{"formula": "PdPtTe2", "sg": "R3m", "case": "(11-20) surface, 6.0 Å thick", "xc": "DFT-PBE", "workfunction [eV]": 4.83}